DFT results

| compound | symmetry | case | theory | remark | result |
|---|---|---|---|---|---|
| otherwise H-covered Si(111) | - | reaction SiH2Cl2(g) → SiH2Cl* + Cl* (dissociative adsorption) at two neighbouring top atoms (bare Si and bare Si), 1.15 nm² cell | transition-state theory on HSE06-D3(BJ)//r2SCAN+rVV10 | r2SCAN+rVV10 missed its lab check on barriers | log10 of the surface reaction rate constant in s⁻¹, starting from the adsorbed state, at 800 °C 11.3; log10 of the surface reaction rate constant in s⁻¹, starting from the adsorbed state, at 1000 °C 11.4 |
| zinc-blende AlAs | F4̄3m, No. 216 | tin-for-arsenic substitution (Sn_As), charge -1, no free-carrier scattering, 1e20 defects/cm³ | r2SCAN + T-matrix and Boltzmann transport | this method missed its lab check on dopants that give free carriers | phonon thermal conductivity at 300 K with the defect's mass mismatch but unchanged force constants 61.4 W/m-K |